DFT results

Within r²SCAN+U, Al1 B1 O5 V1 in P-1, triclinic (remark: the magnetic order is undecided) is found to have a magnetic moment per atom of 0.12 Bohr magnetons per atom. Within r2SCAN meta-GGA, Ca1 Lu2 O5 Sr1 in P21/m, monoclinic is found to have a ρ_calc of 7.26 g/cm³ and a cohesive energy of 6.48 eV atom⁻¹. Within r²SCAN+rVV10, Se3 Si2 in R-3, rhombohedral is found to have an E_f of -0.44 eV atom⁻¹. a (11-20)-oriented Co4 Fe3 surface in R3, rhombohedral was studied in r2SCAN meta-GGA, where its surface energy γ equals 2.42 J m⁻². Within r2SCAN meta-GGA, Cu2 O3 Ru1 in R-3m, rhombohedral is found to have a max. atomic moment of 0.84 μB, a saturation magnetization of 0.36 T, an absolute value of the spin polarization at EF of 100 % and an energy of the lowest non-ferromagnetic order relative to the ferromagnetic state of 45 meV per magnetic atom. Within r²SCAN+rVV10, Al1 As1 O6 Zn2 in Pmn21, orthorhombic is found to have an average volume per atom of 10.3 Å³ per atom. Within HSE06 hybrid DFT, Ba4 O18 Sn3 Sr2 Tc3 in P4/mbm, tetragonal is found to have a calculated direct band gap of 2.20 eV, a ρ_calc of 6.96 g/cm³ and an energy above the convex hull of competing phases of 11 meV per atom. Mg2MoSe3 in P-1 was studied in r²SCAN+rVV10, where its average volume per atom equals 20.9 Å³ per atom. Within r2SCAN meta-GGA, C1 Cu2 Sc1 W1 in C2/m, monoclinic is found to have an average volume per atom of 13.2 Å³ per atom. Within r²SCAN+rVV10, Pd2 Ru1 Sn1 Te6 in R-3m, rhombohedral is found to have an average volume per atom of 25.3 Å³ per atom. B3 Co1 Fe4 in Fmm2, orthorhombic was studied in r2SCAN meta-GGA, where its shear modulus μ equals 136 GPa and its Young's modulus (Y) equals 341 GPa. Ga1 Hf1 Ir1 Os1 in F-43m, cubic was studied in r²SCAN+rVV10, where its average volume per atom equals 15.3 Å³ per atom. Within HSE06 hybrid DFT, Cr1 S3 Y1 in Pnma, orthorhombic is found to have a calculated Eg of 1.34 eV. Within r²SCAN+U, C6 Ca3 Fe1 Mg2 O18 in P-1, triclinic is found to have a bulk modulus K of 99 GPa. Within r2SCAN meta-GGA, LaMn2Si2 in I4/mmm is found to have an E_f of -0.63 eV atom⁻¹. Ba2 Cu1 In1 S4 in P21/m, monoclinic was studied in r2SCAN meta-GGA, where its ρ_calc equals 4.44 g/cm³, its energy above the convex hull of competing phases equals 56 meV per atom and its cohesive energy equals 4.27 eV atom⁻¹. Cu1 F4 V1 in Immm, orthorhombic was studied in r²SCAN+U (remark: the magnetic order is undecided), where its magnetic moment per atom equals 0.51 Bohr magnetons per atom. Within r²SCAN+rVV10, Au1 Se1 Tl1 in Pnma, orthorhombic (temperature: 750, phases: both) is found to have a crystal volume V at T = 750 K from ab initio MD of 28.83 Å³ per atom. a (103)-oriented chalcopyrite zinc tin antimonide surface was studied in r²SCAN+rVV10, where its surface energy γ equals 0.72 J m⁻². Within r2SCAN meta-GGA, zinc aluminum selenide in C2/m, monoclinic is found to have an E_f of -0.83 eV atom⁻¹. Cu1 Mn1 O1 Se1 in Pmmn, orthorhombic was studied in r²SCAN+rVV10 (remark: the magnetic order is undecided), where its max. atomic moment equals 3.52 μB, its saturation magnetization equals 0.00 T, its absolute value of the spin polarization at EF equals 0.00 % and its energy of the lowest non-ferromagnetic order relative to the ferromagnetic state equals -3 meV per magnetic atom. a (421)-oriented As8 Li1 V7 surface in C2/m, monoclinic was studied in r2SCAN meta-GGA, where its surface energy γ equals 1.27 J m⁻². Within r²SCAN+rVV10, Cr1 Ga1 Mo1 Te4 in P-1, triclinic (remark: the magnetic order is undecided) is found to have a max. atomic moment of 3.26 μB, a saturation magnetization of 0.20 T, an absolute value of the spin polarization at EF of 48 % and an energy of the lowest non-ferromagnetic order relative to the ferromagnetic state of 0.0 meV per magnetic atom. Within r²SCAN+rVV10, Cd1 Hg1 Mg2 Te4 in R3m, rhombohedral is found to have a magnetic moment per atom of 0.00 Bohr magnetons per atom.